{"formula": "reaction Ru(cymene)(tmm)* → Ru(cyclo[C(CH(CH3)2)CHCHC(CH2)CHCH])(tmm)* + H* on Ru(0001) precovered with 3.8 NH per nm²", "case": "1.59 nm² cell, cymene: p-cymene, tmm: trimethylenemethane", "xc": "harmonic transition-state theory on RPBE//rev-vdW-DF2", "remark": "may be too fast, as any rise to the separated fragments isn't counted; the reactant is unbound in this method, so this means little", "log10 k_fwd (s⁻¹) at 200 °C": 11.6, "log10 k_fwd (s⁻¹) at 300 °C": 11.9, "log10 k_fwd (s⁻¹) at 400 °C": 12.1}
{"formula": "tetragonal rutile tin dioxide", "case": "vanadium incorporated on the tin sublattice, charge 0, spin 1/2, about D2h symmetry, nucleus: V with 6 O at 1.95 to 1.97 Å, part of the defect and with the most spin", "xc": "HSE06", "spin density integrated over the atom's Voronoi cell [electrons]": 1.007, "integrated s spin density inside the atomic PAW sphere [electrons]": 0.008, "net p-electron spin within the atom's projector augmented-wave sphere [electrons]": 0.009, "atomic d spin population ρd (PAW sphere) [electrons]": 0.988}
{"formula": "SiH3CH3* → SiH2CH3* + H* on Co-precovered, Si-terminated CoSi2(111) (5.4 Co/nm²)", "case": "supercell area of 1.12 nm²", "xc": "r²SCAN+rVV10//rev-vdW-DF2", "remark": "the same calculation in rev-vdW-DF2 missed its lab check on clean surfaces' barriers; may include the slab's own magnetism; the saddle has no imaginary mode on a rigid slab; the top lies below the separated reactants or products", "reverse activation barrier from the separately adsorbed products [eV]": 1.07}
{"formula": "cyclo[C(CH3)(NCH3)N(CH3)Si](ads) → SiC(CH3)(NCH3)2(ads) on Ni(111)", "xc": "rev-vdW-DF2", "remark": "this method missed its lab check; a bond is so stretched that an adsorbate may be little more than its pieces; probably too high; only an estimate, as no saddle converged; further bonds break past the saddle", "forward activation barrier from the adsorbed reactant [eV]": 1.18}
{"formula": "NbB2", "sg": "P6/mmm", "case": "interstitial O, most stable site, O next to 2 B", "xc": "r²SCAN", "remark": "the real crystal is probably full of vacancies, unlike this ideal one; rough, from a coarse k-mesh", "relaxation volume [Å³]": 12.8}
{"formula": "SiO2(101) (α-cristobalite, 4.9 single silanols/nm²)", "case": "band of the C-H stretch of CH bonded to two C and Ru (4 modes per cell) at the reacting site before the step O-Ru(EtCp)* + N2H4 → O-Ru(NHNH2)* + EtCpH (earlier: Ru(EtCp)(dmpd) binds at O-H and loses dmpd as Hdmpd; dmpd = 2,4-dimethylpentadienyl), 1.6 nm² surface cell", "xc": "PBEsol", "remark": "another conformer than in r2SCAN+rVV10", "bond length averaged over the stretching bonds [Å]": 1.092}
{"formula": "near-interface V_O in a HfO2/SiO2/Si(001) heterostructure", "case": "within amorphous SiO2, 2.3 Å from interface 3 (second SiO2/HfO2 boundary), 2 Si neighbours at the site", "xc": "HSE06", "remark": "one site in one model; includes a wider rearrangement of the stack; not converged with the cell's size; this method missed its lab check", "thermodynamic transition level ε(+2/0) relative to the Si valence band maximum [eV]": 0.00, "(+2/0) charge transition level below the CBM of Si [eV]": 1.13, "defect level (+2/0) above EV of a-HfO2 [eV]": 3.21, "EC − Et (+2/0, a-HfO2) [eV]": 2.34, "defect level (+2/0) above EV of a-SiO2 [eV]": 3.82, "EC − Et (+2/0, a-SiO2) [eV]": 3.65}
{"formula": "monoclinic hafnium oxide", "case": "C_O-Sr_Hf pair, charge -1, spin 1/2, on the O site with 3 Hf at a mean 2.08 Å, about C1 symmetry, nucleus: O with 3 Hf at 2.04 to 2.15 Å, 2.71 Å from the atom with the most spin", "xc": "PBEsol on HSE06 geometries", "remark": "the sign means little, as η is near 1", "¹⁷O CQ [MHz]": 0.51}
{"formula": "4H-silicon carbide", "case": "Cl_C-Sc_Si pair, 4H polytype, charge +2, on the C site with 4 Si at 1.89 Å and the Si site with 4 C at 1.88 to 1.89 Å, atom: C with 3 Si at 1.82 to 1.86 Å and 1 Sc at 2.06 Å, 2.1 Å from the defect", "xc": "PBEsol ΔSCF on r²SCAN geometries", "remark": "such values missed their lab check", "C 1s BE shift referenced to the same crystallographic site in the pristine host [eV]": -0.30, "ΔEB(C 1s) relative to the perfect-crystal C site average [eV]": -0.32}
{"formula": "reorganized form of the bare monoclinic ZrO2 (001) facet after HCl adsorption to a coverage of 5.6 nm⁻²", "case": "1.07 nm² supercell", "xc": "HSE06//r²SCAN+rVV10", "remark": "a rebuilt layer, which a real surface needn't reach", "VBM of the upper half of the slab vs. vacuum [eV]": -8.13, "conduction band minimum of the slab's upper half relative to vacuum [eV]": -3.27}
{"formula": "a-In–Ga–Zn–O with cation ratio In:Ga:Zn = 3:2:1", "case": "O atom (bonded to 2 In and 2 Ga; 3.61 Å from the defect) at an O vacancy holding one H (charge -1; as H on metal; the missing O was bonded to 1 In, 1 Ga and 1 Zn; nearest metals In at 1.7 Å, Ga at 1.8 Å, Ga at 2.7 Å, Ga at 3.1 Å and In at 3.7 Å)", "xc": "r²SCAN", "remark": "not checked against measurements; a learned potential made the glass; metals trap two of the electrons, and in HSE06 such forms are almost never as stable as charge +1; includes a lasting rearrangement of the glass; without the cell's charged background, about 0.2 eV higher per unit of positive charge; with the core hole its sign may differ", "O 1s XPS binding energy shift (initial-state approximation) referenced to the mean of all O sites in the defect-free film [eV]": 0.37, "ΔEB(O 1s, initial state) with respect to the same site in the defect-free cell [eV]": -0.11}
{"formula": "SiH3CH3 adsorbed on Si-terminated IrSi(011) (axes b < a < c) precovered with 4.4 PF3 per nm²", "case": "supercell area of 1.57 nm²", "xc": "RPBE//rev-vdW-DF2", "remark": "the same calculation in rev-vdW-DF2 missed its lab check on clean surfaces", "adsorption energy E_ads (negative = bound) [eV]": 0.15}
{"formula": "amorphous In-Ga-Zn oxide (In:Ga:Zn = 2:3:1)", "case": "O atom (bonded to 2 In and 1 Ga; 2.64 Å from the defect) at interstitial H (charge -1; as H on metal; nearest metals In at 2.0 Å, In at 2.0 Å, Ga at 2.6 Å, Zn at 3.2 Å and In at 3.3 Å)", "xc": "r²SCAN", "remark": "such values missed their lab check; a learned potential made the glass; usually not the lowest form at this charge", "C_Q(¹⁷O) [MHz]": 4.62, "electric field gradient asymmetry parameter": 0.55}
{"formula": "H3PO4 + Si(OH)2(CH2OH)(OSiH3) → Si(OH)2(CH2OH)(OP(O)(OH)2) + SiH3(OH) in water", "case": "un-ionized molecules at 1 M in pure water, without explicit solvation", "xc": "r²SCAN-D4/SMD//B3LYP-D4", "remark": "checked against only a few measurements", "Gibbs free energy of reaction at 25 °C [kJ/mol]": -2.8}
{"formula": "an SnS-type monolayer of SnGeSeTe (Ge and Se above, Sn and Te below)", "case": "second-lowest form kept from a search in a 2×2 cell, on the polar form's lattice, space group Cm", "xc": "r²SCAN+rVV10", "remark": "not checked against measurements; only roughly relaxed, and may have returned to the polar or another known form", "magnitude of the electrostatic potential drop across it [V]": 0.39, "vertical distance between the topmost and bottommost atoms [Å]": 2.91}
{"formula": "clean (110) facet of In0.5Ga0.5As", "case": "etch step *In + *AsH2 + HF(g) → *In-F + AsH3(g) (HF turning AsH2 into AsH3, with its F going to In; once the site has reacted with 2 HF), cell area 1.46 nm²", "xc": "HSE06-D3(BJ)//r²SCAN+rVV10", "remark": "not checked against measurements; a higher saddle may lie on the way; the alloy is an ordered stand-in; the barrier may be largely the molecule's release from another site; the saddle covers only a later part of the step", "reaction barrier measured from the adsorbed initial state [eV]": 0.44, "barrier height relative to the separated reactants [eV]": -0.04, "effective barrier (largest energy rise from an earlier to a later state along the pathway, including desorption) [eV]": 1.13}
{"formula": "the aqueous cleavage of the Si-N bond of SiF3-N(SiH3)2 (a cluster model of silicon nitride) by H3PO4", "case": "2 further explicit waters, etchant at 1 mol/L, associative path", "xc": "ωB97M-V/SMD//B3LYP-D4", "remark": "this method missed its lab check", "Gibbs free energy of association of the separated reactants into the reactant complex at 25 °C [kJ/mol]": 23.8, "ΔG‡(TS1) vs. separated reactants (Si–O formation, 25 °C) [kJ/mol]": 37.0, "Gibbs energy change from the separated reactants to the first intermediate (adduct) at 25 °C [kJ/mol]": 25.9, "second-intermediate free energy referenced to the free reactants (adduct, 25 °C) [kJ/mol]": 23.6, "Gibbs energy ΔG of transition state 3 (involving 2 hydrogen transfers) at 25 °C referenced to the reactants at infinite separation [kJ/mol]": 33.9, "relative Gibbs energy of intermediate 3 (adduct, 25 °C, separated reactants = 0) [kJ/mol]": 13.2}
{"formula": "scandium and molybdenum co-doped o-HfO2 (Pbcn), dopant contents 6.25% Sc and 3.12% Mo of cation sites", "case": "zero external stress, random alloy modelled by one Hf29Sc2MoO64 SQS", "xc": "r²SCAN+rVV10", "remark": "not checked against measurements", "energy above the polar orthorhombic phase (Pca2_1) [meV per formula unit]": 55.3}
{"formula": "β-silicon nitride", "case": "Ti_Si-V_N pair, 3-fold Si-coordinated N site, mean distance 1.73 Å, total magnetic moment 0 μB for q = +1 and 1 μB for q = 0", "xc": "HSE06", "configuration coordinate displacement ΔQ for the +1/0 transition [amu^½ Å]": 1.45, "maximum atomic displacement between charge states +1 and 0 [Å]": 0.17}
{"formula": "interstitial Mo atom in low-density a-SiO2", "case": "for q = +2, averaged over cells with only the lowest-energy site of each counted", "xc": "r²SCAN", "remark": "the glass is a bond-switching model", "Bader effective charge of Mo, positive for electron loss [e]": 1.50, "N↑ − N↓ [Bohr magnetons]": 4}
{"formula": "Si(110) with a monolayer of H (one on each outermost Si atom)", "case": "etch step (*Si)Si(OH)3 + HF(g) → *SiH + SiF(OH)3(g) (HF breaking the last Si-Si back bond; once the site has reacted with 2 H2O), cell area 1.25 nm²", "xc": "RPBE//r²SCAN+rVV10", "remark": "not checked against measurements; may include the relief of strain in an etched pit", "E(separated products) − E(separated reactants) [eV]": -3.81, "energy change on forming the adsorbed products from the separated reactants [eV]": -3.49, "desorption energy of the gas-phase product [eV]": -0.31}
{"formula": "Ge(111):H with one H on every top-layer Ge atom, after uptake of 1.6 HF per nm²", "case": "removal of one surface atom as GeF2(g), 1.25 nm² supercell", "xc": "RPBE//r²SCAN+rVV10", "remark": "not checked against measurements; a rebuilt layer, which a real surface needn't reach; an upper bound", "E_removal (easiest site found, any ligands from the surface) [eV]": 1.57}
{"formula": "initially bare W(110), then modified (added Cl: 14.2 per nm²)", "case": "recoil ejection of Cl from the surface, kick along the outward normal to the Cl atom, which has 1 Cl-W bond to the surface and is outermost, 0.85 nm² cell at 0 K, one trajectory after a recoil of 4.749 eV", "xc": "r²SCAN molecular dynamics", "maximum force opposing ejection of the Cl atom [eV/Å]": 2.41, "vertical distance risen by Cl at the point of strongest force [Å]": 0.77, "polar angle of the outgoing velocity as the Cl comes free [degrees]": 34, "kinetic energy of the outgoing chlorine atom transverse to the surface normal as it comes free [eV]": 0.28, "substrate kinetic energy as the chlorine atom escapes from the surface [eV]": 0.56, "maximum displacement magnitude among slab atoms when the Cl recoil has just cleared the surface [Å]": 0.54}
{"formula": "BP", "sg": "F-43m", "xc": "r²SCAN", "q_Bader(B), 4-fold P-coordinated site [e]": 0.72, "q_Bader(P), 4-fold B-coordinated site [e]": -0.72}
{"formula": "rutile germanium dioxide", "case": "vanadium incorporated on the germanium sublattice, total magnetic moment 1 μB for q = 0 and 2 μB for q = -1", "xc": "r²SCAN", "remark": "such values missed their lab check", "PL band width W(0 K) for hole capture by the -1 state [eV]": 0.60}
{"formula": "the reactant complex of the gas-phase ligand exchange Pt(CH3)2F4 + Al(CH3)3 → Pt(CH3)3F3 + Al(CH3)2F", "case": "singlet", "xc": "ωB97X-D3(BJ)", "Al–F separation for the bond created by the reaction [Å]": 1.95, "aluminum-fluorine bond order from Mayer analysis for the bond that the reaction forms": 0.36}
{"formula": "transition state of the gas-phase silylation Co(Me-amd)2 + SiH4 → Co(Me-amd)(SiH3) + HMe-amd", "case": "quartet path; HMe-amd: N,N'-dimethylacetamidine, Me-amd: N,N'-dimethylacetamidinate", "xc": "ωB97X-D3(BJ)", "H···N separation in the nascent bond [Å]": 1.43, "Mayer bond order of the developing hydrogen–nitrogen bond": 0.24}
{"formula": "rhombohedral ordered PbZr0.5Ti0.5O3", "sg": "R3m", "case": "Au_Pb defect, lattice site of multiplicity 3 and Wyckoff letter a, bonded to 9 O, bond lengths averaging 2.77 Å", "xc": "HSE06", "remark": "this charge state isn't settled", "nearest-neighbour Au–O distance, charge state -3 [Å]": 3.05, "off-center displacement of Au (charge state -3) [Å]": 0.38}
{"formula": "Rh(hfac)(CO) + H2O → RhH(hfac)(OH)(CO) (gas phase, oxidative addition)", "case": "hfac: hexafluoroacetylacetonate", "xc": "ωB97X-D3(BJ)", "molar activation entropy from infinitely separated reactants along the singlet reaction path at 1 bar and 298 K [J/(mol K)]": -154.1, "ΔZPE‡ (singlet, relative to separated reactants) [kJ/mol]": 0.3}
{"formula": "adsorbed Au monomer on compressively strained Ir(111) (1.5%, biaxial)", "xc": "transition-state theory on PBEsol with r²SCAN+rVV10's prefactor", "remark": "not checked against measurements", "k_hop per path along the easiest direction (T = 25 °C) [s⁻¹]": 2.1e+09, "k_hop per path along the easiest direction (T = 100 °C) [s⁻¹]": 7.6e+09, "k_hop per path along the easiest direction (T = 250 °C) [s⁻¹]": 3.2e+10}
{"formula": "gas-phase SiH2Cl2 activation by RuH2(PF3)3 through oxidative addition to yield RuH3(SiHCl2)(PF3)3", "xc": "r²SCAN-D4 on a saddle from the learned potential OrbMol-v2", "remark": "not checked against measurements; DFT didn't confirm this saddle", "electronic energy of the transition state for step 2 of 2 on the singlet pathway relative to the separated reactants [kJ/mol]": -119.7}
{"formula": "initially bare TiO2-terminated tetragonal SrTiO3(001) surface with 2 Br in place of each of 5.0 O per nm²", "case": "1.21 nm² supercell", "xc": "r²SCAN+rVV10", "remark": "a rebuilt layer, which a real surface needn't reach", "vacuum level shift relative to the unmodified surface, referenced to the electrostatic potential deep in the slab [eV]": 1.05}